First-principles data

Formula; Space group; Method; Remark; Onset of direct absorption at 1 per μm [eV]; Calculated onset above band gap [eV]; Onset of direct absorption at 10 per μm [eV]; Direct absorption at 589 nm [per μm]; Efficiency of an ideal solar cell 0.5 μm thick by direct absorption [%]
Cl5 F1 Re1 Tl2; I4mm; r2SCAN+rVV10 shifted to the HSE06 gap; -; 3.01; 0.19; 3.29; 0.00; 2.8
Cs1 K1 Na2 S2; P4mm; r2SCAN+rVV10 shifted to the HSE06 gap; -; 3.51; 0.13; 4.27; 0.00; 1.1
Cl6 O1 S1 Ti1; P-1; r2SCAN+U+rVV10 shifted to the HSE06 gap; -; 3.70; 0.07; 3.93; 0.00; 0.5
C7H9LiO9S; P-1; r2SCAN+rVV10 shifted to the HSE06 gap; -; 4.08; 0.07; 4.32; 0.00; 0.0
Na5Fe3F14; P21/c; r2SCAN+U shifted to the HSE06 gap; -; 5.25; 0.58; 6.08; 0.00; 0.0
Al2 La4 O9; P2_1/c; r2SCAN shifted to the HSE06 gap; -; 6.03; 0.32; 6.46; 0.00; 0.0
Co1 Fe1 Mg14 O16; Pmmm; r2SCAN+U shifted to the HSE06 gap; -; 5.15; 1.83; 5.53; 0.00; 0.0
Ag1 P2 S6 Sc1; P-31c; r2SCAN+rVV10 shifted to the HSE06 gap; -; 3.00; 0.04; 3.18; 0.00; 4.5
Br6 Ca1 Mn1 Pb1; P-31c; r2SCAN+U+rVV10 shifted to the HSE06 gap; -; 4.17; 0.09; 4.39; 0.00; 0.0
Sm2(CN2)NCl; Cmmm; r2SCAN shifted to the HSE06 gap; 4f levels left out; 3.48; 0.80; 4.47; 0.00; 0.9
B5 Li1 Na2 O14 P2; P2_1/m; r2SCAN shifted to the HSE06 gap; -; 8.53; 1.27; 9.33; 0.00; 0.0
Al2O3; R3m; r2SCAN shifted to the HSE06 gap; -; 6.12; 0.08; 7.40; 0.00; 0.0
Ba2 Fr1 Nb3 O10; P4/mmm; r2SCAN shifted to the HSE06 gap; -; 3.77; 1.02; 4.28; 0.00; 0.2
C15H11ClLiN3O4; P-1; r2SCAN+rVV10 shifted to the HSE06 gap; -; 3.67; 0.06; 3.69; 0.00; 0.6
GaAlS3; Cmc21; r2SCAN+rVV10 shifted to the HSE06 gap; -; 3.99; 0.49; 4.67; 0.00; 0.1
Cu1 O4 Y2; I4/mmm; r2SCAN shifted to the HSE06 gap; -; 3.38; 0.80; 3.40; 0.00; 1.4